Calculated properties

At the revPBE level, Ba4Sc2TaNbO12 [I4/mmm] (remark: doubtful: it includes the strain energy of another functional's geometry) shows an E_mix (ref. Ba2ScTaO6 and Ba2ScNbO6, both P4/mmm) of 0.006 meV per atom.